Relaxed structures from a DFT study of the reaction O-Si(SiCl3)Cl2* + H2O + NH3 → O-Si(SiCl3)Cl(OH)* + NH3·HCl (co-reactant's ligand exchange; following O-H* + Si2Cl6 → O-Si(SiCl3)Cl2* + HCl; the grafted Si is bonded to one O of the surface; SiCl3 = trichlorosilyl) on α-cristobalite SiO2(101) with 4.9 single silanols per nm²

They can include metastable forms, forms that only their symmetry keeps from distorting, and reference structures, such as a clean host or a free molecule. Many lattices were held, and may come from another functional. Learned potentials proposed many of the starting structures, and made any amorphous part.

A slab (5 Cl, 15 H, 64 O and 34 Si atoms), relaxed in r2SCAN+rVV10 with the first 40 atoms held:
118
Lattice="12.8567 0 0 -2.0524 12.6918 0 0 0 25" pbc="T T F"
H 7.08 2.814 6
H 3.353 5.987 6
H -0.375 9.16 6
H 8.755 12.333 6
H 1.73 0.184 6.474
H 10.859 3.357 6.474
H 7.132 6.53 6.474
H 3.405 9.703 6.474
O 5.86 1.102 7.332
O 2.133 4.275 7.332
O 11.262 7.448 7.332
O 7.535 10.621 7.332
Si 6.589 2.542 7.355
Si 2.862 5.715 7.355
Si -0.866 8.888 7.355
Si 8.264 12.061 7.355
Si 2.254 0.294 7.843
O 9.266 0.518 7.774
Si 11.383 3.467 7.843
O 5.539 3.691 7.774
Si 7.656 6.64 7.843
O 1.812 6.864 7.774
Si 3.929 9.813 7.843
O 10.942 10.037 7.774
O 0 2.816 7.898
O 9.129 5.989 7.898
O 5.402 9.162 7.898
O 1.675 12.335 7.898
Si 5.232 0.017 8.345
O 2.383 1.84 8.29
Si 1.505 3.19 8.345
O 11.512 5.013 8.29
Si 10.634 6.363 8.345
O 7.785 8.186 8.29
Si 6.907 9.536 8.345
O 4.058 11.358 8.29
O 7.806 2.577 8.414
O 4.078 5.75 8.414
O 0.351 8.923 8.414
O 9.48 12.096 8.414
Si 9.11 1.723 8.849
O 10.41 2.678 8.865
Si 5.378 4.892 8.854
O 6.68 5.848 8.865
Si 1.65 8.066 8.855
O 2.954 9.02 8.867
Si 10.778 11.238 8.852
O -0.773 12.19 8.867
O 5.248 0.638 9.835
O 1.534 3.836 9.822
O 10.668 7.015 9.817
O 6.914 10.159 9.835
O 5.188 4.307 10.349
O 10.55 10.666 10.345
O 8.943 1.157 10.352
O 1.444 7.503 10.356
O 0.11 2.149 11.237
O 9.176 5.368 11.208
Si 4.579 0.403 11.28
Si 0.868 3.582 11.264
Si 9.98 6.774 11.25
O 5.454 8.534 11.307
Si 6.261 9.935 11.292
O 1.724 11.688 11.278
O 3.575 1.624 11.609
O -0.169 4.775 11.596
O 8.97 7.988 11.576
O 5.264 11.171 11.611
Si 9.432 1.405 11.876
Si 5.669 4.53 11.882
Si 1.92 7.684 11.896
Si 11.052 10.852 11.873
O -0.337 10.208 12.049
O 7.144 3.921 12.126
O 3.389 7.061 12.112
O 10.888 0.775 12.153
O 9.549 2.972 12.241
O 5.78 6.096 12.246
O 2.033 9.245 12.314
O -1.658 12.415 12.262
O 5.746 0.421 12.404
Si 12.446 1.117 12.383
O 2.029 3.618 12.392
Si 8.684 4.331 12.359
O 11.134 6.769 12.384
Si 4.924 7.458 12.408
O 7.428 9.958 12.411
Si 1.189 10.619 12.376
Si -0.408 5.898 12.742
Si 5.059 12.317 12.726
O 8.353 0.65 12.815
Si 3.348 2.753 12.751
O 4.625 3.741 12.837
O 0.866 6.89 12.836
Si 8.745 9.08 12.756
O 10.013 10.083 12.844
O -0.162 1.8 13.842
O 8.908 5.036 13.813
O 1.361 11.346 13.825
O 5.054 8.065 13.903
H 0.751 1.764 14.168
O 2.989 2.042 14.173
H 9.805 4.965 14.174
O -0.772 5.175 14.156
H 8.695 7.393 14.23
H 5.938 8.247 14.247
O 8.438 8.322 14.159
O 4.904 11.615 14.179
H -0.379 4.312 14.331
H 3.45 1.224 14.394
H 1.757 10.849 14.547
Cl 6.641 2.508 15.337
Cl 9.839 1.637 15.689
Si 5.226 11.763 15.748
Si 7.932 1.248 16.288
Cl 6.659 10.429 16.288
Cl 3.492 11.349 16.756
Cl 7.802 1.531 18.298

A slab (5 Cl, 20 H, 1 N, 65 O and 34 Si atoms), relaxed in r2SCAN+rVV10 with the first 40 atoms held:
125
Lattice="12.8567 0 0 -2.0524 12.6918 0 0 0 25" pbc="T T F"
H 7.08 2.814 6
H 3.353 5.987 6
H -0.375 9.16 6
H 8.755 12.333 6
H 1.73 0.184 6.474
H 10.859 3.357 6.474
H 7.132 6.53 6.474
H 3.405 9.703 6.474
O 5.86 1.102 7.332
O 2.133 4.275 7.332
O 11.262 7.448 7.332
O 7.535 10.621 7.332
Si 6.589 2.542 7.355
Si 2.862 5.715 7.355
Si -0.866 8.888 7.355
Si 8.264 12.061 7.355
Si 2.254 0.294 7.843
O 9.266 0.518 7.774
Si 11.383 3.467 7.843
O 5.539 3.691 7.774
Si 7.656 6.64 7.843
O 1.812 6.864 7.774
Si 3.929 9.813 7.843
O 10.942 10.037 7.774
O 0 2.816 7.898
O 9.129 5.989 7.898
O 5.402 9.162 7.898
O 1.675 12.335 7.898
Si 5.232 0.017 8.345
O 2.383 1.84 8.29
Si 1.505 3.19 8.345
O 11.512 5.013 8.29
Si 10.634 6.363 8.345
O 7.785 8.186 8.29
Si 6.907 9.536 8.345
O 4.058 11.358 8.29
O 7.806 2.577 8.414
O 4.078 5.75 8.414
O 0.351 8.923 8.414
O 9.48 12.096 8.414
Si 1.65 8.064 8.846
Si 9.109 1.722 8.851
O 10.409 2.678 8.866
Si 5.373 4.892 8.85
O 6.681 5.843 8.867
O 2.954 9.019 8.866
Si 10.778 11.237 8.854
O -0.775 12.192 8.865
O 5.274 0.647 9.829
O 1.533 3.833 9.825
O 10.693 6.99 9.83
O 6.907 10.164 9.838
O 5.139 4.319 10.342
O 1.452 7.451 10.324
O 10.56 10.662 10.347
O 8.939 1.163 10.357
O 0.147 2.127 11.245
O 9.228 5.337 11.237
O 1.754 11.682 11.239
Si 4.609 0.388 11.273
Si 0.902 3.56 11.282
Si 10.044 6.737 11.28
O 5.547 8.475 11.311
Si 6.307 9.904 11.312
O 3.605 1.603 11.613
O -0.138 4.742 11.65
O 9.032 7.948 11.609
O 5.277 11.089 11.71
Si 1.97 7.679 11.838
Si 9.443 1.377 11.882
Si 5.673 4.484 11.859
Si -1.751 10.834 11.866
O 7.148 3.837 11.983
O 3.433 7.024 12.046
O -0.283 10.191 12.008
O 10.909 0.755 12.119
O 2.119 9.242 12.18
O 9.539 2.936 12.298
Si 8.659 4.291 12.327
O 5.819 6.039 12.281
Si 1.249 10.6 12.347
O -1.629 12.395 12.268
O 5.78 0.401 12.396
Si 12.466 1.091 12.378
O 2.075 3.591 12.395
O 11.191 6.712 12.419
Si 4.961 7.405 12.38
O 7.498 9.936 12.404
O 8.384 0.598 12.824
Si 3.381 2.715 12.768
Si -0.312 5.893 12.778
O 0.924 6.934 12.818
Si 8.811 9.059 12.768
Si 5.071 12.286 12.77
O 4.666 3.699 12.851
O 10.084 10.052 12.852
O -0.19 1.771 13.845
O 8.794 5.065 13.759
O 1.457 11.217 13.818
O 5.027 8.032 13.885
H 0.719 1.796 14.178
O 3.028 2.005 14.188
H 8.776 7.396 14.248
O 8.495 8.318 14.181
O -0.389 5.258 14.269
H 5.9 8.227 14.253
O 4.898 11.67 14.266
H 3.468 1.174 14.409
H -0.699 4.35 14.353
H 1.996 10.621 14.425
H 8.495 4.571 14.532
H 3.53 9.051 14.776
Cl 6.982 2.854 15.347
O 2.836 9.52 15.266
H 0.804 6.862 15.533
H 2.174 8.825 15.547
Cl 10.003 1.491 15.629
H -0.032 8.239 15.715
Si 4.895 12.068 15.826
N 0.827 7.771 15.987
Si 8.078 1.371 16.273
Cl 3.022 12.514 16.498
Cl 5.721 10.557 16.896
H 0.76 7.602 16.985
Cl 8.042 1.719 18.278

A slab (5 Cl, 20 H, 1 N, 65 O and 34 Si atoms), relaxed in r2SCAN+rVV10 with the first 40 atoms held:
125
Lattice="12.8567 0 0 -2.0524 12.6918 0 0 0 25" pbc="T T F"
H 7.08 2.814 6
H 3.353 5.987 6
H -0.375 9.16 6
H 8.755 12.333 6
H 1.73 0.184 6.474
H 10.859 3.357 6.474
H 7.132 6.53 6.474
H 3.405 9.703 6.474
O 5.86 1.102 7.332
O 2.133 4.275 7.332
O 11.262 7.448 7.332
O 7.535 10.621 7.332
Si 6.589 2.542 7.355
Si 2.862 5.715 7.355
Si -0.866 8.888 7.355
Si 8.264 12.061 7.355
Si 2.254 0.294 7.843
O 9.266 0.518 7.774
Si 11.383 3.467 7.843
O 5.539 3.691 7.774
Si 7.656 6.64 7.843
O 1.812 6.864 7.774
Si 3.929 9.813 7.843
O 10.942 10.037 7.774
O 0 2.816 7.898
O 9.129 5.989 7.898
O 5.402 9.162 7.898
O 1.675 12.335 7.898
Si 5.232 0.017 8.345
O 2.383 1.84 8.29
Si 1.505 3.19 8.345
O 11.512 5.013 8.29
Si 10.634 6.363 8.345
O 7.785 8.186 8.29
Si 6.907 9.536 8.345
O 4.058 11.358 8.29
O 7.806 2.577 8.414
O 4.078 5.75 8.414
O 0.351 8.923 8.414
O 9.48 12.096 8.414
Si 5.372 4.891 8.849
Si 1.651 8.063 8.844
Si 9.112 1.723 8.853
O 10.41 2.681 8.866
O 6.679 5.844 8.867
O 2.952 9.024 8.868
Si 10.778 11.238 8.855
O -0.77 12.187 8.867
O 1.526 3.88 9.795
O 10.702 6.992 9.828
O 6.93 10.174 9.83
O 5.214 0.612 9.852
O 5.139 4.305 10.336
O 1.473 7.439 10.322
O 8.964 1.168 10.365
O 10.554 10.677 10.352
O 0.247 2.133 11.244
Si 0.926 3.604 11.26
O 9.241 5.36 11.259
Si 10.064 6.754 11.285
O 5.516 8.519 11.282
Si 6.31 9.932 11.296
Si 4.637 0.441 11.351
O 1.775 11.738 11.476
O -0.158 4.744 11.634
O 9.055 7.974 11.594
O 3.653 1.662 11.715
O 5.299 11.137 11.664
Si 5.707 4.497 11.838
Si 1.976 7.649 11.84
Si 9.501 1.393 11.881
O 7.173 3.836 11.947
Si 11.099 10.844 11.871
O -0.294 10.173 11.992
O 10.982 0.802 12.101
O 3.454 7.03 12.083
O 5.876 6.07 12.194
O 2.111 9.217 12.196
O 9.569 2.953 12.294
O 2.135 3.73 12.315
Si 8.674 4.296 12.332
Si 4.996 7.41 12.338
O -1.59 12.398 12.284
O 5.871 0.469 12.398
Si 12.539 1.119 12.385
O 11.212 6.741 12.423
O 7.484 9.929 12.404
Si 1.218 10.55 12.416
O 8.48 0.584 12.839
Si 3.386 2.836 12.812
Si -0.319 5.876 12.789
O 0.941 6.901 12.823
Si 8.808 9.068 12.762
Si 5.137 12.312 12.763
O 4.707 3.779 12.882
O 10.07 10.076 12.858
O -0.103 1.818 13.837
O 8.764 5.052 13.775
O 5.136 8.008 13.863
O 1.36 10.827 14.002
H 0.813 1.872 14.162
O 2.888 2.275 14.234
H 6.037 8.193 14.173
O 8.47 8.302 14.157
O 4.955 11.644 14.23
H -0.543 4.25 14.302
O -0.448 5.208 14.253
H 8.818 7.406 14.254
H 8.532 4.524 14.548
H 1.449 11.665 14.536
H 3.398 1.659 14.813
H 3.761 8.736 14.795
H 2.366 9.738 14.825
Cl 6.867 2.663 15.224
N 3.033 9.162 15.399
Cl 10.016 1.771 15.663
Si 5.457 11.832 15.764
H 2.527 8.433 15.894
Cl 3.996 0.177 16.038
H 3.498 9.809 16.067
Cl 7.089 10.647 16.059
Si 8.1 1.36 16.227
H 3.473 11.835 16.7
O 4.303 11.27 16.766
Cl 7.912 1.708 18.222

A slab (5 Cl, 20 H, 1 N, 65 O and 34 Si atoms), relaxed in r2SCAN+rVV10 with the first 40 atoms held:
125
Lattice="12.8567 0 0 -2.0524 12.6918 0 0 0 25" pbc="T T F"
H 7.08 2.814 6
H 3.353 5.987 6
H -0.375 9.16 6
H 8.755 12.333 6
H 1.73 0.184 6.474
H 10.859 3.357 6.474
H 7.132 6.53 6.474
H 3.405 9.703 6.474
O 5.86 1.102 7.332
O 2.133 4.275 7.332
O 11.262 7.448 7.332
O 7.535 10.621 7.332
Si 6.589 2.542 7.355
Si 2.862 5.715 7.355
Si -0.866 8.888 7.355
Si 8.264 12.061 7.355
Si 2.254 0.294 7.843
O 9.266 0.518 7.774
Si 11.383 3.467 7.843
O 5.539 3.691 7.774
Si 7.656 6.64 7.843
O 1.812 6.864 7.774
Si 3.929 9.813 7.843
O 10.942 10.037 7.774
O 0 2.816 7.898
O 9.129 5.989 7.898
O 5.402 9.162 7.898
O 1.675 12.335 7.898
Si 5.232 0.017 8.345
O 2.383 1.84 8.29
Si 1.505 3.19 8.345
O 11.512 5.013 8.29
Si 10.634 6.363 8.345
O 7.785 8.186 8.29
Si 6.907 9.536 8.345
O 4.058 11.358 8.29
O 7.806 2.577 8.414
O 4.078 5.75 8.414
O 0.351 8.923 8.414
O 9.48 12.096 8.414
Si 1.65 8.065 8.845
Si 9.109 1.723 8.851
O 10.409 2.678 8.866
Si 5.373 4.892 8.85
O 6.681 5.843 8.867
O 2.955 9.02 8.867
Si 10.779 11.237 8.854
O -0.774 12.191 8.866
O 5.275 0.649 9.828
O 1.533 3.835 9.824
O 10.693 6.99 9.83
O 6.904 10.16 9.841
O 5.136 4.319 10.341
O 1.448 7.452 10.322
O 10.563 10.664 10.349
O 8.94 1.166 10.359
O 0.144 2.125 11.238
O 9.219 5.342 11.235
O 1.75 11.682 11.23
Si 4.606 0.388 11.27
Si 0.898 3.559 11.277
Si 10.04 6.738 11.277
O 5.538 8.477 11.321
Si 6.304 9.904 11.317
O 3.599 1.602 11.605
O -0.145 4.738 11.646
O 9.03 7.953 11.602
O 5.278 11.092 11.714
Si 1.961 7.678 11.838
Si 9.437 1.386 11.885
Si 5.666 4.484 11.86
Si 11.1 10.838 11.87
O 7.141 3.84 11.987
O 3.423 7.024 12.049
O -0.287 10.198 12.023
O 10.903 0.765 12.13
O 2.109 9.242 12.183
O 9.534 2.945 12.3
Si 8.651 4.298 12.329
O 5.807 6.038 12.285
Si 1.249 10.606 12.346
O -1.638 12.399 12.273
O 5.773 0.4 12.395
Si 12.462 1.098 12.378
O 2.069 3.591 12.392
O 11.184 6.713 12.419
Si 4.949 7.404 12.386
O 7.494 9.933 12.41
O 8.376 0.608 12.825
Si 3.373 2.712 12.763
O 4.658 3.694 12.85
Si -0.322 5.888 12.776
O 0.91 6.934 12.812
Si 8.809 9.056 12.768
Si 5.066 12.291 12.773
O 10.081 10.053 12.854
O -0.181 1.789 13.839
O 8.783 5.079 13.758
O 1.468 11.233 13.811
O 5.01 8.025 13.893
H 0.731 1.802 14.168
O 3.016 1.994 14.178
H 8.773 7.383 14.237
O 8.503 8.309 14.179
H -0.639 4.316 14.337
O -0.413 5.25 14.264
H 5.878 8.234 14.262
O 4.894 11.68 14.269
H 3.447 1.154 14.387
H 2.02 10.646 14.417
H 8.495 4.584 14.535
H 3.492 9.015 14.792
H -0.138 8.504 15.067
O 2.822 9.525 15.274
Cl 6.98 2.853 15.352
H 0.489 7.07 15.509
H 2.075 8.896 15.479
Cl 10.008 1.507 15.629
N 0.517 8.066 15.711
Si 4.909 12.069 15.832
Si 8.084 1.376 16.277
Cl 3.041 12.493 16.531
H 0.134 8.193 16.642
Cl 5.761 10.554 16.876
Cl 8.046 1.722 18.283

A slab (5 Cl, 20 H, 1 N, 65 O and 34 Si atoms), relaxed in r2SCAN+rVV10 with the first 40 atoms held:
125
Lattice="12.8567 0 0 -2.0524 12.6918 0 0 0 25" pbc="T T F"
H 7.08 2.814 6
H 3.353 5.987 6
H -0.375 9.16 6
H 8.755 12.333 6
H 1.73 0.184 6.474
H 10.859 3.357 6.474
H 7.132 6.53 6.474
H 3.405 9.703 6.474
O 5.86 1.102 7.332
O 2.133 4.275 7.332
O 11.262 7.448 7.332
O 7.535 10.621 7.332
Si 6.589 2.542 7.355
Si 2.862 5.715 7.355
Si -0.866 8.888 7.355
Si 8.264 12.061 7.355
Si 2.254 0.294 7.843
O 9.266 0.518 7.774
Si 11.383 3.467 7.843
O 5.539 3.691 7.774
Si 7.656 6.64 7.843
O 1.812 6.864 7.774
Si 3.929 9.813 7.843
O 10.942 10.037 7.774
O 0 2.816 7.898
O 9.129 5.989 7.898
O 5.402 9.162 7.898
O 1.675 12.335 7.898
Si 5.232 0.017 8.345
O 2.383 1.84 8.29
Si 1.505 3.19 8.345
O 11.512 5.013 8.29
Si 10.634 6.363 8.345
O 7.785 8.186 8.29
Si 6.907 9.536 8.345
O 4.058 11.358 8.29
O 7.806 2.577 8.414
O 4.078 5.75 8.414
O 0.351 8.923 8.414
O 9.48 12.096 8.414
Si 9.106 1.718 8.844
Si 5.378 4.892 8.845
Si 10.774 11.237 8.849
O 10.408 2.675 8.867
O 6.681 5.846 8.867
Si 1.655 8.068 8.856
O 2.954 9.026 8.866
O -0.773 12.188 8.868
O 5.29 0.646 9.83
O 1.535 3.808 9.842
O 10.641 7.008 9.824
O 6.913 10.198 9.815
O 8.915 1.112 10.328
O 5.176 4.28 10.326
O 10.529 10.661 10.336
O 1.502 7.51 10.368
Si 4.644 0.39 11.278
O 0.127 2.136 11.289
Si 0.909 3.553 11.308
O 9.272 5.353 11.316
Si 10.041 6.779 11.306
O 5.588 8.49 11.28
Si 6.328 9.925 11.291
O 1.8 11.673 11.258
O 3.623 1.593 11.615
O -0.083 4.766 11.685
O 9.025 7.97 11.685
O 5.27 11.096 11.675
Si 9.461 1.322 11.834
Si 5.736 4.491 11.828
Si -1.751 10.829 11.838
Si 2.028 7.702 11.89
O -0.281 10.166 11.908
O 10.913 0.65 12.034
O 7.198 3.825 12.002
O 3.503 7.095 12.111
O 9.602 2.885 12.197
O 5.876 6.046 12.194
O -1.582 12.391 12.235
Si 8.727 4.237 12.343
O 2.097 9.26 12.331
Si 1.213 10.608 12.33
O 5.798 0.398 12.415
Si 12.441 1.049 12.366
O 2.081 3.52 12.431
O 11.261 6.794 12.362
Si 5.064 7.432 12.401
O 7.535 10.017 12.35
O 8.404 0.588 12.818
Si 3.445 2.723 12.76
O 4.707 3.729 12.828
Si -0.297 5.937 12.79
Si 8.81 9.128 12.812
Si 5.096 12.27 12.76
O 1.003 6.901 12.856
O 10.125 10.07 12.868
O 8.933 4.864 13.831
O 1.276 11.228 13.834
O 12.51 1.65 13.871
O 5.42 7.998 13.859
H 1.064 12.16 13.968
H 0.492 1.991 14.199
O 3.245 1.974 14.199
O 4.934 11.63 14.245
O -0.494 5.351 14.288
O 8.535 8.522 14.283
H 7.612 8.266 14.43
H 11.467 5.064 14.498
H 4.738 8.284 14.539
H 8.516 4.396 14.563
H 3.958 2.056 14.84
H 0.853 7.969 14.817
H 0.89 9.565 15.196
Cl 6.682 2.717 15.291
N 1.129 8.636 15.533
Cl 9.822 1.736 15.675
H 2.79 8.677 15.671
O 3.801 8.774 15.7
Si 5.064 11.923 15.816
Si 7.915 1.376 16.274
H 0.56 8.447 16.35
H 4.081 8.439 16.556
Cl 6.332 10.604 16.698
Cl 3.225 11.909 16.7
Cl 7.767 1.745 18.272

A slab (5 Cl, 20 H, 1 N, 65 O and 34 Si atoms), relaxed in r2SCAN+rVV10 with the first 40 atoms held:
125
Lattice="12.8567 0 0 -2.0524 12.6918 0 0 0 25" pbc="T T F"
H 7.08 2.814 6
H 3.353 5.987 6
H -0.375 9.16 6
H 8.755 12.333 6
H 1.73 0.184 6.474
H 10.859 3.357 6.474
H 7.132 6.53 6.474
H 3.405 9.703 6.474
O 5.86 1.102 7.332
O 2.133 4.275 7.332
O 11.262 7.448 7.332
O 7.535 10.621 7.332
Si 6.589 2.542 7.355
Si 2.862 5.715 7.355
Si -0.866 8.888 7.355
Si 8.264 12.061 7.355
Si 2.254 0.294 7.843
O 9.266 0.518 7.774
Si 11.383 3.467 7.843
O 5.539 3.691 7.774
Si 7.656 6.64 7.843
O 1.812 6.864 7.774
Si 3.929 9.813 7.843
O 10.942 10.037 7.774
O 0 2.816 7.898
O 9.129 5.989 7.898
O 5.402 9.162 7.898
O 1.675 12.335 7.898
Si 5.232 0.017 8.345
O 2.383 1.84 8.29
Si 1.505 3.19 8.345
O 11.512 5.013 8.29
Si 10.634 6.363 8.345
O 7.785 8.186 8.29
Si 6.907 9.536 8.345
O 4.058 11.358 8.29
O 7.806 2.577 8.414
O 4.078 5.75 8.414
O 0.351 8.923 8.414
O 9.48 12.096 8.414
Si 9.109 1.723 8.846
O 10.409 2.678 8.865
Si 5.378 4.892 8.857
O 6.679 5.849 8.865
Si 1.647 8.064 8.854
O 2.957 9.014 8.869
Si 10.778 11.239 8.853
O -0.773 12.19 8.866
O 5.276 0.633 9.836
O 1.55 3.841 9.819
O 10.667 7.018 9.817
O 6.907 10.146 9.843
O 8.935 1.148 10.344
O 1.411 7.485 10.343
O 5.192 4.323 10.361
O 10.546 10.681 10.351
O 0.134 2.127 11.202
O 9.158 5.371 11.191
Si 9.978 6.768 11.246
Si 4.606 0.374 11.279
Si 0.885 3.563 11.256
O 5.471 8.515 11.337
Si 6.273 9.921 11.308
O 1.759 11.66 11.252
O 3.593 1.593 11.595
O -0.162 4.745 11.592
O 8.975 7.982 11.588
O 5.272 11.146 11.652
Si 9.438 1.408 11.86
Si 5.657 4.519 11.903
Si 1.893 7.671 11.878
Si 11.07 10.856 11.875
O -0.32 10.217 12.024
O 10.899 0.788 12.126
O 7.138 3.925 12.15
O 3.363 7.028 12.057
O 9.548 2.978 12.211
Si 8.682 4.333 12.347
O 5.751 6.081 12.306
O 2.035 9.225 12.282
O -1.658 12.415 12.292
O 5.765 0.401 12.418
Si 12.455 1.124 12.366
O 2.041 3.584 12.39
O 11.13 6.737 12.381
Si 4.88 7.438 12.399
O 7.444 9.95 12.424
Si 1.208 10.617 12.379
Si 3.353 2.704 12.749
Si -0.41 5.867 12.736
O 8.376 0.648 12.815
O 4.621 3.705 12.846
O 0.856 6.869 12.832
Si 8.765 9.077 12.767
O 10.037 10.073 12.845
Si 5.082 12.312 12.75
O -0.16 1.861 13.804
O 8.934 5.032 13.802
O 1.399 11.316 13.82
O 4.911 8.066 13.905
H 0.745 1.803 14.147
H 9.853 5.005 14.115
O -0.775 5.125 14.142
O 3.002 1.957 14.154
H 8.712 7.4 14.247
O 8.467 8.331 14.178
O 4.978 11.642 14.227
H 3.34 1.058 14.27
H -0.46 4.218 14.25
H 5.768 8.31 14.277
H 1.891 10.742 14.478
H 3.413 9.103 14.868
O 2.757 9.669 15.3
Cl 8.881 12.015 15.283
Cl 9.305 2.224 15.616
Si 5.388 11.759 15.773
Si 9.389 0.277 16.199
H 2.74 9.449 16.266
Cl 5.848 9.904 16.515
Cl 3.857 12.579 16.846
N 2.694 9.258 18.043
Cl 9.684 0.232 18.221
H 2.129 8.492 18.392
H 3.632 9.13 18.405
H 2.333 10.111 18.457

A slab (5 Cl, 20 H, 1 N, 65 O and 34 Si atoms), relaxed in r2SCAN+rVV10 with the first 40 atoms held:
125
Lattice="12.8567 0 0 -2.0524 12.6918 0 0 0 25" pbc="T T F"
H 7.08 2.814 6
H 3.353 5.987 6
H -0.375 9.16 6
H 8.755 12.333 6
H 1.73 0.184 6.474
H 10.859 3.357 6.474
H 7.132 6.53 6.474
H 3.405 9.703 6.474
O 5.86 1.102 7.332
O 2.133 4.275 7.332
O 11.262 7.448 7.332
O 7.535 10.621 7.332
Si 6.589 2.542 7.355
Si 2.862 5.715 7.355
Si -0.866 8.888 7.355
Si 8.264 12.061 7.355
Si 2.254 0.294 7.843
O 9.266 0.518 7.774
Si 11.383 3.467 7.843
O 5.539 3.691 7.774
Si 7.656 6.64 7.843
O 1.812 6.864 7.774
Si 3.929 9.813 7.843
O 10.942 10.037 7.774
O 0 2.816 7.898
O 9.129 5.989 7.898
O 5.402 9.162 7.898
O 1.675 12.335 7.898
Si 5.232 0.017 8.345
O 2.383 1.84 8.29
Si 1.505 3.19 8.345
O 11.512 5.013 8.29
Si 10.634 6.363 8.345
O 7.785 8.186 8.29
Si 6.907 9.536 8.345
O 4.058 11.358 8.29
O 7.806 2.577 8.414
O 4.078 5.75 8.414
O 0.351 8.923 8.414
O 9.48 12.096 8.414
Si 9.109 1.721 8.847
Si 10.781 11.24 8.846
O 10.408 2.679 8.865
Si 5.377 4.892 8.852
O 6.681 5.846 8.868
Si 1.648 8.066 8.854
O 2.955 9.018 8.869
O -0.772 12.194 8.866
O 5.266 0.648 9.829
O 1.551 3.848 9.816
O 10.639 7.006 9.826
O 6.92 10.136 9.846
O 8.949 1.131 10.343
O 5.179 4.299 10.343
O 10.576 10.668 10.338
O 1.416 7.507 10.351
O 0.108 2.169 11.207
Si 4.621 0.387 11.28
Si 0.886 3.587 11.256
O 9.186 5.396 11.297
Si 9.998 6.801 11.291
Si 6.302 9.91 11.321
O 1.807 11.652 11.267
O 5.483 8.517 11.354
O 3.587 1.579 11.621
O -0.141 4.78 11.601
O 5.297 11.148 11.631
O 9.016 8.023 11.655
Si -1.739 10.886 11.847
Si 9.464 1.38 11.858
Si 5.675 4.495 11.872
Si 1.948 7.659 11.874
O 3.416 7.014 12
O -0.28 10.221 12.016
O 10.924 0.75 12.126
O 7.149 3.866 12.087
O 9.579 2.953 12.194
O -1.575 12.455 12.207
Si 12.477 1.122 12.349
O 5.801 6.052 12.267
O 2.081 9.213 12.316
O 5.795 0.425 12.395
O 2.048 3.591 12.384
Si 8.68 4.284 12.359
O 11.188 6.785 12.386
Si 4.93 7.413 12.413
O 7.475 9.959 12.429
Si 1.249 10.595 12.363
Si -0.371 5.9 12.75
Si 5.098 12.307 12.727
O 8.399 0.633 12.822
Si 3.359 2.719 12.75
O 4.641 3.701 12.835
O 0.919 6.872 12.848
Si 8.828 9.15 12.82
O 10.079 10.174 12.845
O -0.146 1.8 13.816
O 1.406 11.315 13.82
O 8.82 4.865 13.881
O 5.027 7.981 13.916
H 0.767 1.77 14.142
O 2.997 2.015 14.176
H 9.724 5.032 14.187
O -0.739 5.173 14.162
O 4.92 11.625 14.191
H -0.392 4.283 14.301
O 8.755 8.515 14.295
H 3.418 1.168 14.366
H 5.655 7.51 14.505
H 8.04 7.87 14.511
H 1.883 10.841 14.508
H 7.465 5.902 14.838
O 7.023 6.679 15.22
Cl 6.629 2.512 15.375
Cl 9.841 1.669 15.697
Si 5.254 11.765 15.753
H 7.48 6.871 16.089
Si 7.942 1.254 16.297
Cl 6.716 10.458 16.292
H 9.052 8.231 16.667
Cl 3.538 11.316 16.779
N 8.525 7.615 17.283
H 9.192 7.04 17.784
H 8.057 8.2 17.967
Cl 7.824 1.515 18.316
